First-principles data

Calculations on GaAl2Ge (gallium aluminum germanide) (R3m) with r2SCAN yield a σ_abs/V for a small spherical nanoparticle in water at λ = 400–700 nm of 8.4 μm²/μm³ and a σ_abs/V for a small spherical nanoparticle in water at λ = 700–1350 nm of 3.6 μm²/μm³.

With r2SCAN, we obtain for V2Zn intermetallic (Fmmm) an elastic constant C44 of 72.4 GPa, an elastic constant C55 of 102 GPa and an elastic constant C66 of 58.6 GPa.

Calculations on BaCa2RhIn (P4/mmm) with r2SCAN yield a σ_abs/V for a small spherical nanoparticle in water at λ = 400–700 nm of 24 μm²/μm³ and a σ_abs/V for a small spherical nanoparticle in water at λ = 700–1350 nm of 9.4 μm²/μm³.

With r²SCAN+U shifted to the HSE06 gap, we obtain for Y2Ni2O7 (yttrium nickel oxide) (Fd-3m) a n∞ of 2.95, a high-frequency dielectric constant of 8.69, a refractive index at 589 nm of 3.93, a photon energy at which the direct absorption coefficient reaches 1 μm⁻¹ of 1.83 eV, a theoretical absorption onset relative to the band gap of 0.01 eV and a photon energy at which the direct absorption coefficient reaches 10 μm⁻¹ of 2.25 eV.